Simulation summary

| Formula | Space group | System | Functional | Result |
|---|---|---|---|---|
| lutetium hafnate | C2/m | temperature: 300 | HSE06 | maximum directional lattice thermal conductivity κ_lat at T = 300 K (BTE with HSE06 force constants) 5.84 W/(m K); isotopically pure mean κ_L at 300 K (HSE06, BTE) 5.52 W/(m K); relative weight of the four-phonon channel in the scattering of phonons that carry heat, from HSE06-based Boltzmann transport at 300 K 11.6 %; phonon MFP at 50% of cumulative κ_L at 300 K from the HSE06 Boltzmann transport equation 39.8 nm; aa component of the lattice thermal conductivity tensor at 300 K (phonon Boltzmann equation, DFT-HSE06) 5.82 W/(m K); HSE06 phonon thermal conductivity in the b direction at 300 K from Boltzmann transport theory 5.38 W/(m K) |
| HgCu₂SiSeS₃ | Pmn2₁ | - | HSE06 | magnetic moment 0.00 μ_B/atom |
| Sn₂RhCa | Cmcm | - | r²SCAN | magnetic moment 0.00 μ_B/atom |
| ZnMgTe₂ | P4̄m2 | - | HSE06 | magnetic moment 0.00 μ_B/atom |
| CoNiLiF₆ | P4₂nm | - | r2SCAN+U | compression modulus 91 GPa |
| Th₄LaN₅ | I4/m | - | r2SCAN, from the optical spectrum | free-carrier plasma energy 5.79 eV |
| MnIr5 | P2/m | - | r2SCAN+rVV10 | ħω_p (minimum over directions) 3.63 eV; maximum plasma frequency over all directions 6.42 eV; a-axis plasma frequency 5.81 eV; ω_p,b 6.42 eV; plasma frequency for light polarized along c 3.64 eV; root mean square Fermi velocity 4.63 10⁵ m/s |
| AlGe | P2₁/c | - | r²SCAN | formation energy from the elements 0.04 eV/atom |
| magnesium telluride | F4̄3m | - | HSE06, with r2SCAN's spin-orbit correction | calculated photodiode E_g 3.07 eV |
| TmMg3Au2 | Pmc21 | - | r2SCAN, from the optical spectrum | free-carrier plasma energy 4.36 eV |
| Y6BeSe5 | C2/m | - | PBEsol | resistivity of a square wire of width 8 nm at 300 K 61.0 micro-ohm cm |
| AgPtO2 | P2/m | - | Boltzmann equation in r2SCAN | relative coherence contribution to the lattice thermal conductivity at 300 K (BTE, r2SCAN) 1.44 %; lattice thermal conductivity anisotropy κ_max/κ_min at 300 K (r2SCAN) 6.38; smallest principal value of the lattice thermal conductivity tensor at 300 K calculated with the r²SCAN functional 2.90 W/(m K); mean fractional phonon linewidth ⟨Γ/ω⟩ at T = 300 K from r²SCAN 3.6 %; mean κ_lat at T = 300 K obtained by solving the phonon Boltzmann equation with r2SCAN force constants 9.41 W/(m K) |
| ZrOTe | P4/nmm | - | an optimally tuned hybrid with spin-orbit coupling | calculated electronic band gap 1.14 eV |
| Co₈Ge | I4/mmm | (1 0 0)-oriented surface | r²SCAN | work function φ 4.67 eV |
| Sr4Pd5Zn3 | P-6m2 | - | r²SCAN | compression modulus 56 GPa |
| AgMoO₆As | P2₁2₁2₁ | - | HSE06 | calculated min. direct gap 3.39 eV |